With r2SCAN with HSE06 band edges, we obtain for the O self-interstitial in orthorhombic O₃Sr₂Zn (space group Pnma) (remark: further charges may be stable) a photoluminescence linewidth at 300 K for recombination of a valence-band hole with the defect in charge state -2 of 0.59 eV.